DFT results

- reactant-side complex on the gas-phase pathway from MoOF4 + cyclo[OSiH2OSiH2OSiH2OSiH2] to MoO(OSiH2OSiH2OSiH2OSiH2F)F3, singlet; second reactant: a molecular model of a siloxane ring of four Si; surface modeled: silica: PBE0-D3(BJ)//ωB97X-D3(BJ) (remark: not checked against measurements) enthalpy at 298 K relative to the separated reactants -48.2 kJ/mol
- product complex of the gas-phase ligand exchange Ir(acac)(CO)2 + Zn(C2H5)2 → Ir(C2H5)(CO)2 + Zn(C2H5)(acac), singlet; acac: acetylacetonate: PW6B95-D3(BJ)//ωB97X-D3(BJ) (remark: not checked against measurements) enthalpy at 298 K relative to the separated reactants -48.1 kJ/mol
- intermediate complex in the ligand exchange WOF4 + AlH(CH3)2 → WH(O)F3 + Al(CH3)2F in the gas phase, spin multiplicity 1, containing both the breaking and the forming bonds: ωB97M-V//ωB97X-D3(BJ) (ωB97X-V for some structures) (remark: not checked against measurements) enthalpy at 298 K relative to the separated reactants -142.0 kJ/mol
- the reactant complex of the gas-phase reaction Al(CH3)3 + SiH(OSiH3)3 → Al(Si(OSiH3)3)(CH3)2 + CH4, singlet; second reactant: a molecular model of a hydride; surface modeled: silica: ωB97M-V//ωB97X-D3(BJ) (remark: not checked against measurements) enthalpy at 298 K relative to the separated reactants -60.1 kJ/mol
- pre-reactive complex of the abstraction TaF5 + CH3 → TaF4 + CH3F in the gas phase, total electron spin 1/2: PW6B95-D3(BJ)//ωB97X-D3(BJ) (remark: not checked against measurements; strong spin-orbit coupling is left out) enthalpy at 298 K relative to the separated reactants -27.4 kJ/mol
- entrance-channel complex of the protolysis TaF5(g) + (CH3)2NNH2(g) → Ta(CH3N(CH3)NH)F4(g) + HF(g), multiplicity: singlet: r²SCAN-D4//ωB97X-D3(BJ) (remark: not checked against measurements) enthalpy at 298 K relative to the separated reactants -137.1 kJ/mol
- the reactant complex of the gas-phase reaction HfI4 + Si(NH2)(OSiH3)3 → Hf(NH2)I3 + SiI(OSiH3)3, singlet; second reactant: a molecular model of an amino group on oxide; surface modeled: silicon oxynitride: PBE0-D3(BJ)//ωB97X-D3(BJ) (remark: not checked against measurements) enthalpy at 298 K relative to the separated reactants -119.5 kJ/mol
- pre-reactive complex of the abstraction Nb(CH3O)5 + H → Nb(CH3O)4(HCHO) + H2 in the gas phase, total electron spin 1/2: r²SCAN-D4//ωB97X-D3(BJ) (remark: not checked against measurements) enthalpy at 298 K relative to the separated reactants -3.0 kJ/mol
- post-reactive complex for WCl5 + Si(NH2)4 → W(NH2)Cl4 + SiCl(NH2)3 (gas phase), doublet; second reactant: a molecular model of an amino group; surface modeled: silicon nitride: PW6B95-D3(BJ)//ωB97X-D3(BJ) (remark: not checked against measurements; strong spin-orbit coupling is left out) enthalpy at 298 K relative to the separated reactants -142.8 kJ/mol
- reactant-side complex on the gas-phase pathway from HfCl4 + cyclo[OSiH2OSiH2] to Hf(OSiH2OSiH2Cl)Cl3, singlet; second reactant: a molecular model of a siloxane ring of two Si; surface modeled: silica: PBE0-D3(BJ)//ωB97X-D3(BJ) (remark: not checked against measurements) enthalpy at 298 K relative to the separated reactants -83.8 kJ/mol
- post-reaction complex of the ligand exchange MoOF4 + BH3 → MoH(O)F3 + BH2F in the gas phase, multiplicity: singlet: ωB97M-V//ωB97X-D3(BJ) (remark: not checked against measurements) enthalpy at 298 K relative to the separated reactants -51.4 kJ/mol
- the reactant complex of the gas-phase reaction Al(CH3CH(CH3)O)(CH3)2 + cyclo[OSiH2OSiH2OSiH2OSiH2] → Al(OSiH2OSiH2OSiH2OSiH2CH3)(CH3CH(CH3)O)(CH3), singlet; second reactant: a molecular model of a siloxane ring of four Si; surface modeled: silica: r²SCAN-D4//ωB97X-D3(BJ) (remark: not checked against measurements) enthalpy at 298 K relative to the separated reactants -95.4 kJ/mol